Computed values

Calculations on SrSc4In5 (P4/mmm) with DFT (r2SCAN) yield an imaginary dielectric function ε_2 (interband only) at 3 eV of 11 and an imaginary dielectric function ε_2 (interband only) at 5 eV of 9.6.
Calculations on AgAu2GeSe4 (#23) with r2SCAN+rVV10 yield an imaginary dielectric function ε_2 (interband only) at 3 eV of 4.2 and an imaginary dielectric function ε_2 (interband only) at 5 eV of 11.
Calculations on LaRh4Ga6 (#187) with DFT (r2SCAN) yield an imaginary dielectric function ε_2 (interband only) at 3 eV of 11 and an imaginary dielectric function ε_2 (interband only) at 5 eV of 7.9.
Calculations on HfPdAu6 (C2/m) with DFT (r2SCAN) yield an imaginary dielectric function ε_2 (interband only) at 0.5 eV of 68, an imaginary dielectric function ε_2 (interband only) at 0.75 eV of 56, an imaginary dielectric function ε_2 (interband only) at 1 eV of 30, an imaginary dielectric function ε_2 (interband only) at 1.25 eV of 23, an imaginary dielectric function ε_2 (interband only) at 1.5 eV of 22 and an imaginary dielectric function ε_2 (interband only) at 2 eV of 17.
Calculations on Sc2PBr2 (#164) with r2SCAN+rVV10 yield an imaginary dielectric function ε_2 (interband only) at 3 eV of 2.3 and an imaginary dielectric function ε_2 (interband only) at 5 eV of 5.5.
Calculations on Hf5Rh2In4 (#55) with DFT (r2SCAN) yield an imaginary dielectric function ε_2 (interband only) at 3 eV of 16 and an imaginary dielectric function ε_2 (interband only) at 5 eV of 11.
Calculations on Sc6NiSn2 (#189) with DFT (r2SCAN) yield an imaginary dielectric function ε_2 (interband only) at 0.5 eV of 36, an imaginary dielectric function ε_2 (interband only) at 0.75 eV of 21, an imaginary dielectric function ε_2 (interband only) at 1 eV of 26, an imaginary dielectric function ε_2 (interband only) at 1.25 eV of 23, an imaginary dielectric function ε_2 (interband only) at 1.5 eV of 17 and an imaginary dielectric function ε_2 (interband only) at 2 eV of 10.
Calculations on La3Y4S8 (#12) with DFT (r2SCAN) yield an imaginary dielectric function ε_2 (interband only) at 3 eV of 0.99 and an imaginary dielectric function ε_2 (interband only) at 5 eV of 4.1.